Calculations on NaCuMnSe2S in Cmcm with DFT (r2SCAN) yield a formation energy from the elements of -0.74 eV atom⁻¹. With r²SCAN+rVV10, we obtain for C$_{9}$H$_{13}$NO$_{10}$ in P$\bar{1}$ a formation energy from the elements of -0.74 eV atom⁻¹. With r²SCAN+rVV10, we obtain for GaHI$_{4}$ in P$\bar{1}$ a formation energy from the elements of -0.35 eV atom⁻¹. With r²SCAN+rVV10, we obtain for K$_{3}$TmY$_{2}$S$_{6}$ in C2/m a formation energy from the elements of -2.21 eV atom⁻¹.